Computed values

Calculations on a complex of a substitutional Se dopant and a substitutional Bi dopant in diamond cubic Si (Fd3̄m) (charge 0, spin 1/2, about C3v symmetry, nucleus: Si with 4 Si at 2.36 Å, 4.45 Å from the atom with the most spin, mean of 3 alike) with r2SCAN on HSE06 geometries (remark: probably depends on the cell's size; the isotropic part lacks core polarization) yield an A_iso(²⁹Si) of -13.3 MHz and a silicon-29 dipolar hyperfine coupling constant (A∥ − A_iso)/2 of 0.12 MHz.
Calculations on a complex of a C vacancy and P on the Si site in 3C-SiC (3C polytype, charge 0, spin 1/2, about Cs symmetry, nucleus: Si with 4 C at 1.88 to 1.89 Å, 3.05 Å from the atom with the most spin, mean of 2 alike) with PBEsol on HSE06 geometries (remark: another electronic state than HSE06's; the isotropic part lacks core polarization) yield an A_iso(²⁹Si) of -3.56 MHz and a silicon-29 dipolar hyperfine coupling constant (A∥ − A_iso)/2 of -0.41 MHz.